| Formula | Symmetry | System | Method | Remark | Result |
|---|---|---|---|---|---|
| amorphous In-Ga oxide (In:Ga = 1:1) | - | O atom (bonded to 2 In and 1 Ga; 3.59 Å from the defect) at an O vacancy (charge +2; the missing O was bonded to 2 In and 1 Ga; nearest metals In at 2.1 Å, In at 2.7 Å, Ga at 3.0 Å, Ga at 3.1 Å and Ga at 3.2 Å) | r2SCAN | not checked against measurements; a learned potential made the glass; includes a lasting rearrangement of the glass; without the cell's charged background, about 0.2 eV higher per unit of positive charge; with the core hole its sign may differ | initial-state O 1s core-level binding energy shift relative to the O average in the defect-free film -0.94 eV; defect-induced initial-state shift in the O 1s binding energy of the same atom -0.29 eV |
| the aqueous cleavage of the Si-N bond of Si(NH2)2F-NHSiH3 (a cluster model of silicon nitride) by acid hydrolysis with H3O⁺ | - | 6 further explicit waters, etchant at 1 mol/L, associative path | ωB97M-V/SMD//B3LYP-D4 | this method missed its lab check; probably overstates the barrier, as another protonated group would leave first; ωB97M-V's Si-N barriers are far below those from measured etch rates | ΔG‡ component at 25 °C from the electronic energy in vacuum 43.1 kJ/mol; implicit-solvent correction to the activation free energy at 25 °C -20.8 kJ/mol; zero-point component ΔE_ZPE of the Gibbs activation energy at 25 °C -2.5 kJ/mol; thermal enthalpy contribution to the Gibbs free energy of activation at 25 °C -8.2 kJ/mol; entropic contribution (−TΔS‡) to the Gibbs free energy of activation at 25 °C 19.8 kJ/mol |
| gaseous MnH(CO)4⁺ | - | quartet, cation of: tetracarbonylhydridomanganese | ωB97X-D3(BJ) | a ground state's spin is unsure | largest C–Mn–H bond angle 164 deg |
| low-density a-InGaZnO4 model with ρ = 4.75 g·cm⁻³ | - | Zn atom (bonded to 4 O; 3.01 Å from the defect) at an O vacancy holding two H (charge 0; as two H on metals; the missing O was bonded to 1 In and 3 Zn; nearest metals Zn at 1.9 Å, In at 2.0 Å, Zn at 2.1 Å, Zn at 2.9 Å and Zn at 3.1 Å) | r2SCAN | such values missed their lab check; a learned potential made the glass | ⁶⁷Zn C_Q 8.9 MHz; quadrupolar asymmetry 0.32 |
| α-quartz SiO2(0001) with 9.7 F per nm² | - | etch step (*O)SiF3 + CF2(g) → SiF3-CF2-*O (CF2 inserting into the Si-O back bond; once the site has reacted with 1 HF), 1.44 nm² cell | r²SCAN+rVV10 | one edge is a state of the slab's back | energy of the highest occupied state of the initial slab, referenced to vacuum -9.24 eV; slab conduction band minimum (CBM) including surface states, relative to vacuum, before reaction -2.67 eV |
| Nb2B3 | Cmcm | - | r²SCAN+rVV10//rev-vdW-DF2 | not checked against measurements | harmonic formation enthalpy at 298 K -0.845 eV atom⁻¹ |
| MoO(C6H6)/Mo(321) adsorption system | - | - | optB88-vdW//rev-vdW-DF2 | the same calculation in rev-vdW-DF2 missed its lab check | E_f (vs. Mo(s), CH4(g), H2O(g), H2(g)) 2.28 eV |
| CHCOH adsorbed on Cu(111) | - | - | rev-vdW-DF2 | - | d_min(C–Cu), adsorbate C to surface Cu 2.02 Å; intra-adsorbate C–H bond length 1.10 Å; intramolecular C–C bond length of the adsorbed species 1.39 Å; intra-adsorbate C–O bond length 1.37 Å; intra-adsorbate O–H bond length 0.97 Å |
| clean Si0.5Ge0.5(100)-p(2×2) surface with buckled dimers | - | one impact of a neutral 25 eV Ar atom, incident along the normal, aimed at a point 0.1 Å from the middle of the widest gap between the top atoms, on a line that passes 0.51 Å from Ge 2.9 Å below the top and 1.52 Å from Ge 4.3 Å below the top, slab at 0 K | r²SCAN molecular dynamics | not checked against measurements; one trajectory, not a mean | kinetic energy retained by the reflected argon 6.71 eV; energy ratio E1/E0 of the scattered Ar projectile 26.8 %; angle between the outgoing direction of the reflected Ar and the surface normal 18 deg; θ_scat of reflected Ar (measured from the incident direction) 162 deg |
| reaction MoH2Cl2(g) → MoH2Cl(g) + Cl(g) | - | - | CCSD(T)//ωB97X-D3(BJ) | not checked against measurements | BDE(0 K) 3.97 eV |
| LiCaSn | P-6m2 | - | r2SCAN | - | unit-cell edge length a 4.903 Å; unit cell dimension c 10.814 Å |
| p(2×2)-reconstructed Si(100) slab (initially adsorbate-free, tilted dimers) with Cl added at a surface density of 6.8 nm⁻² | - | recoil ejection of SiCl from the surface, kick along the outward normal to the group SiCl as a whole, which has 3 Si-Si bonds to the surface and whose Si lies 1.94 Å below the highest atom, 1.18 nm² cell at 0 K | r²SCAN molecular dynamics | not checked against measurements | estimated residual outward kinetic energy of SiCl after escape, for a recoil energy of 9.526 eV 0.23 eV |
| bare a-HfO2 | - | surface O atom (bonded to 4 Hf; 2.2 Å below the surface's top heavy atom) | HSE06 ΔSCF on r²SCAN+rVV10 geometries | its lab check passed, but had no case like this; one small patch, and a learned potential made the glass | O 1s CEBE (vs. vacuum, calibrated to one measured line) 536.10 eV; O 1s binding energy shift relative to the substrate peak 0.48 eV |
| extra Sb atom in organosilicate glass (SiCOH) with one methyl group to each Si | - | Fermi level at mid-gap | r2SCAN | not checked against measurements; the glass is a bond-switching model | stable charge state q 0.00 e |
| amorphous In-Ga oxide (In:Ga = 3:1) | - | O atom (bonded to 1 In and 2 Ga; 4.00 Å from the defect) at interstitial H (charge -1; as H on metal; nearest metals In at 1.9 Å, In at 2.0 Å, In at 3.2 Å, In at 3.4 Å and In at 3.5 Å) | HSE06 on r²SCAN geometries | such values missed their lab check; a learned potential made the glass; usually not the lowest form at this charge | ¹⁷O quadrupolar coupling constant C_Q 6.04 MHz |
| Ru(0001) with one hcp-bound O atom per four top-layer Ru atoms (2×2 periodicity) | - | Mo atom (bonded to 6 F, and to O of the surface) of intact adsorbed MoF6, coverage 0.99 per nm² | RPBE ΔSCF on r²SCAN+rVV10 geometries | not checked against measurements; partly dissociated, with a bond stretched by over 18%; less sure for a transition metal in a compound | ΔEB(Mo 3d5/2) relative to Mo bound to 6 F in MoF6(g), with the adsorbate-free work function φ added to the Fermi-referenced EB -7.28 eV |
| alpha-Al2O3 | - | fluorine-on-oxygen substitution next to an aluminum vacancy, charge -1, spin 1/2, about C1 symmetry, nucleus: F with 3 Al at 1.84 to 2.05 Å, part of the defect, 3.1 Å from the atom with the most spin | HSE06 | in a test radical the isotropic part was over 25% off the all-electron value | a_iso(¹⁹F) -1.29 MHz; anisotropic ¹⁹F hyperfine constant b (A∥ = a + 2b) 3.53 MHz |
| reaction CF3COOH(g) + e⁻ → CF3CO⁺(g) + OH(g) + 2e⁻ | - | parent molecule: trifluoroacetic acid | PBE0-D3(BJ)//ωB97X-D3(BJ) | - | thermochemical threshold at 0 K 13.35 eV |
| tetragonal P42/nmc ZrO2 with Sr substituting 9.38% of the cation sites and charge-compensating vacancies on 4.69% of the O sites | - | stress-free, one quasi-random Zr29Sr3O61 cell | PBEsol | the same calculation in r2SCAN+rVV10 missed its lab check; the tetragonal cell is distorted, and is tetragonal only on average; the cell is held, and may deform if free; nearer to cubic than to tetragonal | direction-averaged clamped-strain static permittivity 31.2; smallest principal static relative permittivity, strain-clamped 28.7; median principal value of the static relative permittivity tensor, constant strain 30.2; highest principal component of the static clamped-strain permittivity 34.6 |
| CsC8 | P6/mmm | r2SCAN structure | LAK + Boltzmann transport with a constant mean free path | not checked against measurements | [ρ(B) − ρ(0)]/ρ(0) (orbital, B ⊥ J, mean of three axes, Bλ = 100 T nm) 0.65 %; [ρ(B) − ρ(0)]/ρ(0) (orbital, B ⊥ J, mean of three axes, Bλ = 1000 T nm) 29 %; ordinary (orbital) longitudinal magnetoresistance averaged over three axes at a field–mean-free-path product of 100 T nm 0.64 %; ordinary (orbital) longitudinal magnetoresistance averaged over three axes at a field–mean-free-path product of 1000 T nm 17 % |
| reaction NbO(OH)2(g) + e⁻ → Nb(OH)2⁺(g) + O(g) + 2e⁻ | - | - | B2GP-PLYP-D3(BJ)//ωB97X-D3(BJ) | not checked against measurements | thermochemical threshold at 0 K 14.46 eV |
| fcc Ir(111) / 1 atomic plane of rock-salt TiN(001) / fcc Ir(111) junction | - | listed from the bottom up, matched at 16:11:16 surface cells, strained by up to 2.4%, each crystal's close-packed rows turned from the last one's by 4° then 4°, the two leads aligned | PBEsol | the same calculation in r2SCAN missed its lab check; an idealized interface | adhesion strength as work of adhesion, TiN to overlying Ir 2.51 J/m² |
| cyclo[CH(SiCl3)CHCHCHCH] adsorbed on Ni/Si-terminated NiSi(010) (axes b < a < c) | - | - | r²SCAN+rVV10//rev-vdW-DF2 | the same calculation in rev-vdW-DF2 missed its lab check on binding energies | adsorption free energy in the harmonic approximation at 200 °C and 10 Pa -1.16 eV; adsorption free energy in the harmonic approximation at 300 °C and 10 Pa -0.85 eV; adsorption free energy in the harmonic approximation at 400 °C and 10 Pa -0.53 eV |
| 4H-SiC | - | zirconium-on-carbon substitution, 4H polytype, quasi-cubic (k) C site, charge +1, 1 unpaired electron, Zr relaxed off the site, no free-carrier scattering, averaged over directions | r²SCAN + T-matrix and Boltzmann transport | this method missed its lab check on dopants that give free carriers; the defect's scattering is probably a little low; leaves out scattering by the defect's spin or reorientation | lattice thermal conductivity at 300 K for a defect concentration of 1 × 10¹⁷ cm⁻³ 425 W/m·K; phononic thermal conductivity at 300 K with 1 × 10¹⁸ defects per cubic centimeter 395 W/m·K; 300 K lattice thermal conductivity at a defect density of 1E19 cm-3 283 W/m·K; κL at 300 K with 1 × 10²⁰ defects/cm³ 134 W/m·K |